First-principles data

[PBEsol ΔSCF on r²SCAN+rVV10 geometries] bare Co(0001), C atom (bonded to O and Ru, and to 2 Co of the surface) of intact adsorbed tricarbonyl(1,3-cyclohexadiene)ruthenium, coverage 1.19 per nm² (remark: its lab check passed, but had no case like this): C 1s core-level binding energy relative to E_F (calibrated against one experimental peak) = 285.63 eV
[HSE06 ΔSCF on r²SCAN+rVV10 geometries] clean monoclinic HfO₂(001) surface, C atom (in C3H7O; bonded to 3 H and C; one of 2 alike) of reacted iPrOH (split into C3H7O (on Hf) and H (on O)), surface coverage 0.95 nm⁻² (remark: its lab check passed, but had no case like this; the surface is metastable, as it has a lower form; other products may be lower): C 1s BE (vs. E_vac of the adsorbate-free surface, one-point calibration to experiment) = 290.03 eV
[RPBE ΔSCF on r²SCAN+rVV10 geometries] bare (111)-oriented copper surface, C atom (bonded to 2 H and 2 C; one of 2 alike) of intact adsorbed BuPO3H2, surface coverage 0.67 nm⁻² (remark: its lab check passed, but had no case like this): C 1s core-level binding energy relative to E_F (calibrated against one experimental peak) = 284.75 eV
[r²SCAN ΔSCF on r²SCAN+rVV10 geometries] clean wurtzite ZnO(101̄0), C atom (in C6H14N; bonded to 3 H and C; one of 4 alike) of the adsorbed product of the step SiH3* → SiH2* + H* (earlier: SiH3(NiPr2) dissociates at its bond to NiPr2), surface coverage 0.75 nm⁻² (remark: its lab check passed, but had no case like this; the product may have lower forms): C 1s BE (vs. E_vac of the adsorbate-free surface, one-point calibration to experiment) = 289.27 eV